{"compound": "MoS2 monolayer with 8.6 added Cl atoms/nm²", "system": "recoil ejection of MoCl5 from the surface, COM kick to MoCl5 along the outward normal, E_recoil = 1.24 eV, 1 Mo-S bond to slab, group's Mo at depth 1.66 Å from topmost atom, A_cell = 1.40 nm², T = 0 K, one run", "method": "r2SCAN molecular dynamics", "force pulling the MoCl5 back (at 810.12 fs) [eV/Å]": 0.05, "force pulling the MoCl5 back (at 958.75 fs) [eV/Å]": 0.06}